With ωB97X-D3(BJ), we obtain for gaseous IrF(CO)3⁻ (doublet, anion of: tricarbonylfluoroiridium) a lowest Hirshfeld spin population among the carbonyl ligands of 0.07 and a maximum Hirshfeld spin population on a single CO ligand of 0.37. Calculations on gaseous FeI2(CO)3⁻ (doublet, anion of: tricarbonyldiiodoiron) with ωB97X-D3(BJ) yield a lowest Hirshfeld spin population among the carbonyl ligands of -0.04 and a maximum Hirshfeld spin population on a single CO ligand of -0.01.